DFT results

monoclinic platinum ditelluride (P21/c); r²SCAN+rVV10; mean distance d_avg of the 3 nearest atoms from the Te site 2.738 Å
PdTeBr (C2/m); r²SCAN+rVV10; mean distance d_avg of the 3 nearest atoms from the Te site 2.675 Å